- (110)-oriented chalcopyrite ZnSnSb$_{2}$ surface, 4.4 Å thin film: SCAN CBM depth below vacuum 4.40 eV
- (11$\bar{2}$0)-oriented Hg$_{2}$ZnS$_{2}$Se surface (space group P3m1), 8.3 Å thin film: DFT-PBE CBM depth below vacuum 4.68 eV
- ordered Mg$_{0.875}$Zn$_{0.125}$O (space group C2/m), neutral O vacancy defect (site 1 of 4), periodic cell with 32 atoms: DFT (LDA) (remark: doubtful) calculated largest gap near E$_{F}$ 1.450 eV
- MoP (space group P3m1), Nb substituting for Mo, under +1.2% of biaxial strain in the (0001) plane, 1 in 18: DFT-PBEsol lattice parameter along the a axis 3.248 Å, cell length c 3.160 Å, avg. dopant–NN distance (6 neighbors) 2.476 Å, lattice volume change on a per-atom basis 0.330 %
- NiSi$_{2}$ (space group Fm$\bar{3}$m): DFT-r2SCAN average DOS within approximately ±0.2 eV of the Fermi level 0.272 states/eV per atom, mean Fermi velocity ⟨v$_{F}$⟩ 6.643 10⁵ m/s
- AlVC$_{2}$ (space group R3m), Ga-on-Al substitution, site fraction 1/7: DFT (LDA) (remark: doubtful: it includes the strain energy of another functional's geometry) energy of substitution 1.13 eV
- Ga4Sb3P (space group P-43m): DFT-PBEsol calculated bandgap 0.00 eV
- SrAu2As2 (space group P4/nmm), (100) surface, 6.8 Å film: revPBE+D3(BJ) average DOS within approximately ±0.2 eV of the Fermi level 0.350 states/eV per atom
- BiPTa$_{2}$O$_{4}$S$_{4}$ (space group Cm), free-standing 2D crystal, 2 ML: PBE+D3(BJ) (remark: doubtful) CBM depth below vacuum 3.97 eV
- ordered Hf$_{0.25}$Ti$_{0.75}$N (space group C2/m), neutral O interstitial, periodic cell with 32 atoms: DFT-PBEsol average DOS within approximately ±0.4 eV of the Fermi level 0.366 states/eV per atom
- TlInP$_{2}$ (space group Cm), Cd-on-In substitution, in-plane biaxial strain of -2%, (11$\bar{2}$0) orientation (pseudocubic {110}), 1-in-9 substitution: PET-OMAD-S (machine-learned potential) energy of substitution 0.69 eV
- zinc blende GaP: DFT-PBEsol lattice parameter along the a axis 5.435 Å, D$_{calc}$ 4.166 g/cc, mean NN distance 2.353 Å, mean P–neighbor distance (4 nearest neighbors) 2.353 Å [experiment: a = 5.45 Å (zincblende, table headed low temperature), density = 4138 kg/m³ (zincblende, 298 K)]
- PtSSe, Cl-on-S substitution in a sheet, site fraction 1/12: PW91 (remark: doubtful) work function φ 5.12 eV
- ordered AlSe$_{0.5}$S$_{0.5}$ (space group P6$_{3}$mc), free-standing 2D crystal, 2 ML: PBE+D3(BJ) (remark: doubtful) E$_{vac}$ − E$_{VBM}$ 5.75 eV
- Y$_{2}$Sc$_{2}$Si$_{2}$O$_{9}$F (space group P1), mid pair: revPBE (remark: doubtful: it includes the strain energy of another functional's geometry) pair association energy (negative favors association) 0.206 eV
- RuCuAl$_{2}$ (space group Cmme), Pd-on-Cu substitution, site fraction 1/8: DFT-PBEsol lattice parameter along the a axis 5.075 Å, length of lattice vector b 8.147 Å, cell length c 5.119 Å, avg. dopant–NN distance (12 neighbors) 2.694 Å, lattice volume change on a per-atom basis 0.745 %
- (010)-oriented RuTiO$_{4}$ surface (space group Cmmm), 13.3 Å thin film: DFT-PBE surface energy γ 0.49 J m-2
- CsRbSBr3I3 (space group R3m): DFT-PBE hole effective mass (harmonic mean over directions) 0.865 m_e
- AgI (space group I-4m2), neutral I vacancy, under +3% of biaxial strain in the (001) plane, 32-atom cell, Ag-rich: DFT-r2SCAN (remark: doubtful: it includes the strain energy of another functional's geometry) E$_{form}$ 2.73 eV
- ZrS$_{2}$ (space group P2$_{1}$/c), neutral interstitial Zr, periodic cell with 24 atoms: HSE03 calculated largest gap near E$_{F}$ 0.395 eV, calculated occupied-unoccupied gap 0.000 eV [experiment: undoped ZrS2 (P-3m1): band gap = 1.82 eV]
- HfZr2N3 (space group C2/m): DFT-PBEsol volume 11.7 A^3/atom
- In$_{5}$Al$_{2}$GaTe$_{8}$ (space group C2): PET-OMat-S (machine-learned potential) Hill-averaged shear modulus G$_{H}$ 11.94 GPa, VRH Young's modulus 29.68 GPa, largest normal-mode wavenumber at the simulation cell's Brillouin-zone center 297.2 cm⁻¹, polycrystalline Poisson's ratio ν (Hill average) 0.243, polycrystalline longitudinal elastic wave velocity v$_{l}$ 2.534 km/s, transverse sound velocity v$_{t}$ of the polycrystalline aggregate 1.476 km/s
- TaNbCN (space group R3m), (11-20) surface, 4.7 Å film: DFT-PBE average DOS within approximately ±0.2 eV of the Fermi level 0.599 states/eV per atom
- MgZnGe$_{2}$O$_{6}$ (space group R3), neutral antisite Mg on the Zn sublattice, periodic cell with 40 atoms: SCAN calculated largest gap near E$_{F}$ 3.783 eV, calculated occupied-unoccupied gap 3.783 eV